GeAs2-type silicon diphosphide, at a temperature of 300 K; r2SCAN+rVV10; lattice component of thermal conductivity (κ$_{l}$) 36 W/mK; lattice contribution to thermal conductivity in the isotopically pure limit 37 W/mK; lattice thermal conductivity at a crystallite size of 100 nm 15 W/mK; thermal diffusivity of the lattice 22 mm²/s; C$_{V}$ 1.63 MJ/(m³ K); anharmonic linewidth/frequency (heat-capacity-weighted, %) 0.34
ScBa$_{2}$O$_{3}$F (space group #107), at a temperature of 300 K; r2SCAN meta-GGA; lattice thermal conductivity along the a axis 4.5 W/mK; phonon thermal conductivity along b 4.5 W/mK; lattice thermal conductivity along the c axis 2.8 W/mK
PdCoMgO$_{4}$ (space group #74), at a temperature of 600 K; r2SCAN+U; lattice thermal conductivity along the a axis 10 W/mK; phonon thermal conductivity along b 13 W/mK; lattice thermal conductivity along the c axis 8.8 W/mK
2H-lanthanum dibromide, at a temperature of 300 K; r2SCAN+rVV10; lattice component of thermal conductivity (κ$_{l}$) 4.7 W/mK; lattice contribution to thermal conductivity in the isotopically pure limit 4.7 W/mK; lattice thermal conductivity at a crystallite size of 100 nm 3.1 W/mK; thermal diffusivity of the lattice 3.9 mm²/s; C$_{V}$ 1.21 MJ/(m³ K); anharmonic linewidth/frequency (heat-capacity-weighted, %) 0.90
Sr2CuRhO6 (space group I4/m), at 300 K; r2SCAN meta-GGA (remark: metallic, and in good metals electrons carry most of the heat; the lattice part leaves out scattering by electrons, so may be too high); lattice component of thermal conductivity (κ$_{l}$) 2.3 W/mK; lattice contribution to thermal conductivity in the isotopically pure limit 2.3 W/mK; lattice thermal conductivity at a crystallite size of 100 nm 2.0 W/mK; thermal diffusivity of the lattice 0.80 mm²/s; C$_{V}$ 2.89 MJ/(m³ K); anharmonic linewidth/frequency (heat-capacity-weighted, %) 5.0
ScRb$_{2}$Si$_{4}$O$_{10}$F (space group #87), at a temperature of 600 K; r2SCAN meta-GGA; lattice component of thermal conductivity (κ$_{l}$) 1.4 W/mK; lattice contribution to thermal conductivity in the isotopically pure limit 1.4 W/mK; lattice thermal conductivity at a crystallite size of 100 nm 1.3 W/mK; thermal diffusivity of the lattice 0.56 mm²/s; C$_{V}$ 2.45 MJ/(m³ K); anharmonic linewidth/frequency (heat-capacity-weighted, %) 7.9
Fe$_{2}$CaSrAs$_{2}$F$_{2}$ (space group #99), at a temperature of 600 K; r2SCAN meta-GGA; lattice component of thermal conductivity (κ$_{l}$) 2.5 W/mK; lattice contribution to thermal conductivity in the isotopically pure limit 2.5 W/mK; lattice thermal conductivity at a crystallite size of 100 nm 2.0 W/mK; thermal diffusivity of the lattice 1.1 mm²/s; C$_{V}$ 2.33 MJ/(m³ K); anharmonic linewidth/frequency (heat-capacity-weighted, %) 3.3
CsICl2 (space group R-3m), at 300 K; r2SCAN+rVV10; lattice thermal conductivity along the a axis 0.57 W/mK; phonon thermal conductivity along b 0.57 W/mK; lattice thermal conductivity along the c axis 1.0 W/mK
Cr$_{4}$AlCuS$_{8}$ (space group #216), at a temperature of 300 K; r2SCAN meta-GGA; lattice component of thermal conductivity (κ$_{l}$) 14 W/mK; lattice contribution to thermal conductivity in the isotopically pure limit 15 W/mK; lattice thermal conductivity at a crystallite size of 100 nm 5.6 W/mK; thermal diffusivity of the lattice 7.0 mm²/s; C$_{V}$ 2.06 MJ/(m³ K); anharmonic linewidth/frequency (heat-capacity-weighted, %) 0.70
BaAsS$_{3}$ (space group #14), at a temperature of 300 K; r2SCAN+rVV10; lattice thermal conductivity along the a axis 1.1 W/mK; phonon thermal conductivity along b 1.2 W/mK; lattice thermal conductivity along the c axis 1.6 W/mK
CoGaB$_{2}$O$_{6}$ (space group #148), at a temperature of 300 K; r2SCAN+U; lattice thermal conductivity along the a axis 30 W/mK; phonon thermal conductivity along b 30 W/mK; lattice thermal conductivity along the c axis 26 W/mK
Cu3PS4 (space group I-42m), at 300 K; r2SCAN meta-GGA; lattice component of thermal conductivity (κ$_{l}$) 4.4 W/mK; lattice contribution to thermal conductivity in the isotopically pure limit 4.4 W/mK; lattice thermal conductivity at a crystallite size of 100 nm 2.2 W/mK; thermal diffusivity of the lattice 2.1 mm²/s; C$_{V}$ 2.14 MJ/(m³ K); anharmonic linewidth/frequency (heat-capacity-weighted, %) 3.8